{"formula": "C18H18ClFeN", "sg": "P-1, #2", "xc": "r2SCAN+rVV10 shifted to the HSE06 gap", "RI at 589 nm (vibration direction 36° from a)": 1.70, "refractive index (589 nm, 36° from c)": 1.91, "index of refraction at 589 nm along a principal axis tilted 14° from b": 2.00}